DFT results

VBO4 (space group I41/amd) was studied in hybrid DFT (HSE06), where its computed least direct gap equals 2.43 eV.
Within DFT (r2SCAN), AgRbSe (space group Pnma, No. 62) is found to have an electronic permittivity of 3.64.
LaGaAl (space group P-6m2) was studied in DFT (r2SCAN), where its energy of formation equals -0.69 eV/atom.
In₂Mg₂Pd (space group P4/mmm, No. 123) (wavelength: 633, thickness: 10) was studied in DFT (r2SCAN), where its least plasma energy over polarisations equals 5.67 eV, its ratio of the second-greatest to the greatest of the three principal plasma energies equals 1, its reflectance at 633 nm equals 86 %, its plasmonic quality −ε1/ε2 at 633 nm equals 2.05, its lightness L* equals 94 and its redness a* equals -2.
RbBa2AgO4 (space group I4/mmm) was studied in G0W0 from r2SCAN, where its computed excess of the least direct gap over the band gap by G0W0, before the exciton equals 0.00 eV.
Within hybrid DFT (HSE06), Sb2SiO5 (space group C2/c) is found to have a computed band gap of 4.41 eV.
Within DFT (PBE), cubic antiperovskite NPbSr₃ (wavelength: 633, thickness: 10) is found to have a least plasma energy over polarisations of 2.36 eV, a width of the clear window above the lowest plasmon of 0.00 eV, a reflectance at 633 nm of 21 %, a plasmonic quality −ε1/ε2 at 633 nm of 0.00, a lightness L* of 61 and a redness a* of -4.
Sc5Tl3 (space group I4/mcm) was studied in DFT (r2SCAN), where its energy of formation equals -0.33 eV/atom.
NbO₅V (space group Pmn2₁, No. 31) was studied in r2SCAN+D4, where its static permittivity equals 40.7.
Within DFT (r2SCAN), TlRa2TaO6 (space group Fm-3m) is found to have a mean electron mass of 0.35 m_e.
Within a fit to the RPA's screening (on r2SCAN's bands), As₂Cs₂GaNa (space group Ibam, No. 72) is found to have an inverse range of the screening of 1.13 Å⁻¹.
Bi₂PtSe₃Te₂ (space group P3̄m1, No. 164) was studied in r2SCAN+D4, where its density equals 8.13 g/cm³, its energy above competing phases equals 13 meV/atom and its states at Fermi level equals 0.00 per eV per atom.